Simulation summary

Mg2CdHg3O6 [P3m1, no. 156] by DFT (PBEsol) (remark: doubtful) → average DOS within approximately ±0.4 eV of the Fermi level 0.076 states/eV per atom
TiWN2 [P3m1, no. 156] by MS2 → average DOS within approximately ±0.4 eV of the Fermi level 0.336 states/eV per atom